Ag1 F6 Li1 Si1 (P3̄1c, No. 163) / r2SCAN+rVV10, averaged at 300 K / mean hole mass 5.44 mₑ
O3 Sr1 Zr1 (R3m, No. 160) / r2SCAN+rVV10, averaged at 300 K / mean hole mass 1.97 mₑ